First-principles data

We ran r²SCAN on Y2NiGaGe5 (space group Amm2) and found that its shear modulus of elasticity is 55.6 GPa, its Young's modulus is 138 GPa, its ν is 0.24, its D$_{calc}$ is 6.43 g/cm³, its bulk modulus of elasticity is 88.5 GPa and its elastic anisotropy (universal index) is 0.12.
We ran r²SCAN on Al$_2$S$_3$ (space group No. 141) and found that its shear modulus of elasticity is 44.9 GPa, its Young's modulus is 113 GPa, its ν is 0.26, its D$_{calc}$ is 2.68 g/cm³, its bulk modulus of elasticity is 78.5 GPa and its elastic anisotropy (universal index) is 1.0. When Al2S3 (hexagonal, P63mc) is measured, the density is 2.37 g/cm³.
We ran r2SCAN+rVV10 on tetragonal AuBr3Cs perovskite and found that its shear modulus of elasticity is 8.8 GPa, its Young's modulus is 23.0 GPa, its ν is 0.30, its D$_{calc}$ is 5.70 g/cm³, its bulk modulus of elasticity is 19.4 GPa and its elastic anisotropy (universal index) is 1.1.
We ran r²SCAN on Pb3(SeO3)2Cl2 (space group C2/c) and found that its shear modulus of elasticity is 18.1 GPa, its Young's modulus is 45.4 GPa, its ν is 0.26, its D$_{calc}$ is 6.35 g/cm³, its bulk modulus of elasticity is 27.3 GPa and its elastic anisotropy (universal index) is 1.2.
We ran r2SCAN+rVV10 on CaInSnBi (space group No. 47) and found that its shear modulus of elasticity is 12.9 GPa, its Young's modulus is 35.4 GPa, its ν is 0.37, its D$_{calc}$ is 7.28 g/cm³, its bulk modulus of elasticity is 45.9 GPa and its elastic anisotropy (universal index) is 0.99.
When La$_2$Ni$_4$GeP$_3$ (space group No. 99) is calculated with r²SCAN, the shear modulus of elasticity is 66.8 GPa, the Young's modulus is 166 GPa, the ν is 0.24, the D$_{calc}$ is 7.08 g/cm³, the bulk modulus of elasticity is 101 GPa and the elastic anisotropy (universal index) is 1.1.
We ran r²SCAN on Be2(BO3)I (space group R-3c) and found that its shear modulus of elasticity is 37.4 GPa, its Young's modulus is 97.9 GPa, its ν is 0.31, its D$_{calc}$ is 3.31 g/cm³, its bulk modulus of elasticity is 78.0 GPa and its elastic anisotropy (universal index) is 9.3.
We ran r²SCAN on MgPdCuIn (space group No. 216) and found that its shear modulus of elasticity is 36.9 GPa, its Young's modulus is 99.5 GPa, its ν is 0.35, its D$_{calc}$ is 7.93 g/cm³, its bulk modulus of elasticity is 108 GPa and its elastic anisotropy (universal index) is 3.5.